Formula; Space group; System; Functional; Remark; Result
gaseous SiH3(OPh); -; name: (phenoxy)silane; ωB97M-V//ωB97X-D3(BJ); not checked against measurements; "vertical ionisation energy (VIE) 8.59 eV; adiabatic ionization potential 8.20 eV"
4H-SiC; -; indium incorporated on the silicon sublattice (InSi), 4H polytype, charge -1, on the Si site with 4 C at 1.89 to 1.90 Å, atom: C with 3 Si at 1.83 Å and 1 In at 2.12 Å, 2.1 Å from the defect; HSE06 ΔSCF on r2SCAN geometries; such values missed their lab check; "C 1s binding energy shift with respect to the corresponding site in the pristine bulk -1.07 eV; C 1s core-level binding energy shift relative to the average over C sites in the perfect crystal -1.04 eV"
amorphous HfO₂ surface with an OH density of 6.7 nm⁻²; -; (1-ethyl-1,4-cyclohexadiene)(ethylbenzene)ruthenium adsorbed, in-plane cell area 1.19 nm²; r2SCAN+rVV10; "crowded by its periodic images; one patch of a glass that a learned potential made"; "adsorption-induced change in cell dipole moment, positive with the positive end outward -0.08 e Å; zero-point energy correction to the adsorption energy 0.04 eV; entropy change on adsorption (harmonic approximation, 250 °C, 1 bar) -210 J/(mol K)"
OH⁻-induced Si–Si cleavage of Si(SiH₃)₂F-SiH₃ in water (cluster model for Si); -; extra explicit waters: 3, etchant: 1 M, mechanism: associative; r2SCAN-D4/SMD//B3LYP-D4; "this method missed its lab check; in ωB97M-V/SMD it lies below a neighboring minimum, so is no barrier from that side"; activation free energy ΔG‡ from the isolated reactants to TS1 at 25 °C (H transfer with formation of the Si-O bond) 17.8 kJ mol⁻¹
dissociation of H₃PO₃ into PO(OH)₂ and H in the gas phase; -; parent molecule: phosphonic acid; PBE0-D3(BJ)//ωB97X-D3(BJ); not checked against measurements; BDE at 0 K 3.76 eV
gas-phase reaction TiCl3(NHEt) → TiCl3(NH2) + C2H4; -; -; CCSD(T)//PBE0-D3(BJ); not checked against measurements; ΔrH(298 K) 84.4 kJ mol⁻¹
aqueous cleavage of the Si-O bond of SiF-O at a corner of the cage Si4O6, whose other corners bear H (a cluster model of SiO2) by F⁻; -; 3 extra explicit H2O, [etchant] = 1 M, associative alternative to the lowest pathway found; r2SCAN-D4/SMD//B3LYP-D4; this method missed its lab check; Gibbs energy of activation at 25 °C taken as the largest increase from the reactants or any preceding minimum 40.6 kJ mol⁻¹
subsurface B interstitial at the Mo(321) stepped surface; -; 1.8 B atoms/nm², lowest-energy site 2.15–4.3 Å below the surface; rev-vdW-DF2; -; "maximum displacement of the host atoms 0.57 Å; lattice distortion energy of the host 1.83 eV"
the gas-phase dissociative ionization e⁻ + Al(SiCl3)Cl2 → Al(SiCl3)Cl + Cl⁺ + 2 e⁻; -; -; B2GP-PLYP-D3(BJ)//ωB97X-D3(BJ); not checked against measurements; thermodynamic threshold (T = 0 K) 17.75 eV
NiB; Cmcm; axes a < c < b; PBEsol + Boltzmann transport with electron-phonon scattering; the same calculation in r2SCAN missed its lab check; "ρa(295 K), phonon-limited 12.3 micro-ohm cm; b-axis phonon-limited resistivity at 295 K 9.72 micro-ohm cm; ρph along the c axis at 295 K 8.22 micro-ohm cm; electron-phonon resistivity ρe-ph at 295 K (inverse of the orientationally averaged conductivity) 9.80 micro-ohm cm; electron mean free path λ at 295 K, from the ρλ product and the phonon-limited resistivity 11.1 nm"
dangling bond on Si back-bonded to one Ge, one O and one Si near the interface between SiO₂ and Si₀.₅Ge₀.₅(001) strained to the Si lattice; -; within Si₀.₅Ge₀.₅, 0.7 Å from interface no. 2; TASK; "one site in one model; shallow levels aren't counted"; defect charge q stable over the whole Si₀.₅Ge₀.₅ bandgap 0.00 e
W(NtBu)2(NMe2)2 adsorbed on hydroxylated hexagonal La2O3(0001), with 10.0 OH per nm²; -; intact molecule, surface coverage 0.83 nm^-2; r2SCAN+rVV10; "one of several forms of this termination; the surface is metastable, as it has a lower form; a bond of the surface opens"; "E_def(surface) 0.72 eV; ΔE_def of the adsorbate 1.64 eV; interaction term of the adsorption energy, with adsorbate and surface in their deformed geometries -3.75 eV; adsorption energy contribution from nonlocal vdW correlation -0.98 eV"
free-standing (001) slab of nonpolar orthorhombic (Pbcn) ZrO₂ with 5 cation layers; -; indices based on a 5.0 × 5.6 × 5.2 Å unit cell, bare surfaces; r2SCAN+rVV10; "not checked against measurements; the Pbcn crystal isn't quite a minimum"; "average bond length in cation layer 1 from the surface with the higher vacuum level 2.082 Å; average bond length in cation layer 2 from the surface with the higher vacuum level 2.132 Å; average bond length in cation layer 3 from the surface with the higher vacuum level 2.129 Å; average bond length in cation layer 4 from the surface with the higher vacuum level 2.099 Å; average bond length in cation layer 5 from the surface with the higher vacuum level 2.032 Å"
GaAs; -; phosphorus incorporated on the gallium sublattice (PGa), zero net charge; HSE06; "from a small supercell, whose images affect the defect strongly; the force constants are rough"; P–As stretching force constant for the 4 nearest As neighbors 3.2 eV/Å²
Al(C₂H₅)Cl(ads) on RuAl(100) with Al termination; -; -; rev-vdW-DF2; -; "d(Al_ads–Ru_surf), shortest 2.43 Å; shortest Al-Al bond length at the adsorbate/surface interface 2.81 Å; d(Cl_ads–Al_surf), shortest 2.46 Å; Al–C bond length in the adsorbate 1.98 Å; max. C-H bond length (adsorbate) 1.11 Å; C–C bond distance in the adsorbate 1.54 Å"
N + Re system (two neutral atoms in free space); -; lowest electronic state found, unrestricted calculation; scalar-relativistic r2SCAN; -; "expectation value of the S² operator with the atoms 1.1 Å apart 2.01; expectation value of the S² operator with the atoms 1.2 Å apart 2.01; expectation value of the S² operator with the atoms 1.3 Å apart 1.00; expectation value of the S² operator with the atoms 1.4 Å apart 1.00; expectation value of the S² operator with the atoms 1.5 Å apart 1.00"
gas-phase reaction YCl2(NiPr2) → YCl2 + NiPr2; -; -; a collision-limit estimate on ωB97M-V//PBE0-D3(BJ); not checked against measurements; "log10 of an upper bound on the high-pressure rate constant in s⁻¹ at 200 °C -23.1; log10 of an upper bound on the high-pressure rate constant in s⁻¹ at 300 °C -15.6; log10 of an upper bound on the high-pressure rate constant in s⁻¹ at 400 °C -10.3"
fluorine-passivated Si(100)-2×1 surface with one fluorine atom on each dimer atom; -; "etch step (*Si)SnF3 + HF(g) → *SiH + SnF4(g) (HF breaking the last Sn-Si back bond; once the site has reacted with 2 F2; Sn in place of the reacting Si atom), A_cell = 1.18 nm²"; r2SCAN+rVV10; may include the relief of strain in an etched pit; Δμ⊥ per cell (outward positive, post-step minus pre-step surface, any gas product gone) 0.27 e Å
gas-phase reaction CoHCl → Co + HCl; -; -; PBE0-D3(BJ); not checked against measurements; "ΔrH(298 K) 198.4 kJ mol⁻¹; reaction entropy ΔSr (298 K, 1 bar) 108 J/(mol K)"
Si₂CN₄; Aea2; chlorine incorporated on the nitrogen sublattice (ClN), at the 8b Wyckoff position with 1 C nearest neighbours, average distance 1.21 Å; r2SCAN; -; "nearest-neighbour Cl–C distance, charge state +2 1.57 Å; off-center displacement of Cl (charge state +2) 1.67 Å; nearest-neighbour Cl–Si distance, charge state 0 2.04 Å; off-center displacement of Cl (charge state 0) 0.69 Å"
the aqueous equilibrium [Bi(H2O)8]³⁺ + C2H4NO2⁻ ⇌ [Bi(C2H5NO2)(OH)(H2O)3]²⁺ + 4 H2O; -; ligand, in any protonation state: glycinate; PBE0-D3(BJ)/SMD//B3LYP-D4 with 12 explicit outer waters; "the same calculation in ωB97M-V/SMD missed its lab check; the method's mean absolute error on like measurements is 2.2 log units"; log10 of the complex formation constant at 25 °C 11.3
the aqueous cleavage of the Si-N bond of SiH2(NH2)-NHSiH3 (a cluster model of hydrogen-rich nitride or polysilazane) by F⁻; -; 3 further explicit waters, etchant at 1 mol/L, associative path; DLPNO-CCSD(T)/CBS//B3LYP-D4 plus ωB97M-V/SMD solvation; this method missed its lab check; "G_rel of the reactant complex (RC) at 25 °C, with the infinitely separated reactants set to zero 24.7 kJ mol⁻¹; first transition-state free energy referenced to the reactants at infinite separation (silicon–fluorine bond formation, 25 °C) 50.6 kJ mol⁻¹; relative Gibbs energy of intermediate 1 (adduct, 25 °C, separated reactants = 0) 35.7 kJ mol⁻¹; ΔG(separated reactants → TS2) at 25 °C (H transfer) 51.0 kJ mol⁻¹; Gibbs free energy of the second intermediate (adduct) relative to the separated reactants at 25 °C 33.6 kJ mol⁻¹; ΔG(isolated reactants → TS3) at 25 °C with the Si-O bond forming in TS3 75.7 kJ mol⁻¹"
Ir(CH2CHCH)(CO)3 adsorbed on Si-terminated IrSi(011) (axes b < a < c); -; -; rev-vdW-DF2; "this method missed its lab check; some starts fell apart, so it may be short-lived"; formation energy relative to Ir(s), CH₄(g), H₂O(g) and H₂(g) 7.44 eV
monoclinic (P21/c) HfO2 with Sc on 6.25% of the cation sites and compensating vacancies on 1.56% of the O sites; -; clamped to the polar phase's (001) plane at +3% biaxial strain, in its own lowest orientation, one quasi-random Hf30Sc2O63 cell; r2SCAN+rVV10; -; "Z*(Sc), mean 3.86 e; Z*(Hf), mean 5.10 e; Z*(O), mean -2.55 e"